Within r²SCAN+rVV10, yttrium-doped HfO2 in the polar Pca2_1 phase, Y on 6.25% of cation sites with compensating V_O on 1.56% of O sites (uniform switching through the tetragonal structure, (001) film, ε_biax = 0%, one quasirandom Hf30Y2O63 cell) (remark: not checked against measurements; the tetragonal structure is no minimum here, so the path may pass by others) is found to have a polarization reversal barrier of 70.6 meV per formula unit, an energy difference between the reversed and initial states at fixed dopant positions of 18.0 meV per formula unit and a ½ΔP on switching, c-axis component of 49.0 μC cm⁻².
Within optB86b-vdW on r²SCAN geometries, Si on Ta's site in TaN [P-62m] (the lowest of the inequivalent sites) (remark: not checked against measurements; may not be converged with the cell's size) is found to have a dissolution energy of Si with elemental bulk Si and Ta as reference states of 2.65 eV.